{"formula": "cubic silicon", "sg": "Fd-3m, #227", "case": "Si primary knock-on atom (PKA), individual trajectory, 144-atom cell, T = 0 K, struck atom bound to 4 Si atoms and given 22.6 eV of kinetic energy, directed about 3° from [-3-1-1] and 57° from the direction of a bonding partner, Si atom 4.5 Å forward along the recoil axis at a lateral offset of 0.2 Å", "xc": "r2SCAN molecular dynamics", "E_pot(t = 3.63 fs) − E_pot(perfect crystal) [eV]": 1.17, "E_pot(t = 5.5 fs) − E_pot(perfect crystal) [eV]": 2.32, "E_pot(t = 7.42 fs) − E_pot(perfect crystal) [eV]": 3.49, "E_pot(t = 11.45 fs) − E_pot(perfect crystal) [eV]": 5.04, "E_pot(t = 16.72 fs) − E_pot(perfect crystal) [eV]": 5.90, "E_pot(t = 24.66 fs) − E_pot(perfect crystal) [eV]": 10.69}